Simulation summary

With DFT (r2SCAN), we obtain for an O atom (bonded to 2 In and 1 Ga; 3.30 Å from the defect) at an O vacancy (charge +2; the missing O was bonded to 3 In and 1 Ga; nearest metals In at 2.1 Å, In at 2.5 Å, In at 2.5 Å, Ga at 2.8 Å and Ga at 3.7 Å) in amorphous mixed oxide of indium, gallium and zinc in the atomic proportions 3:2:1 (remark: such values missed their lab check; a learned potential made the glass) a ¹⁷O QCC (C_Q) of 6.14 MHz and a quadrupolar asymmetry parameter ηQ of 0.47.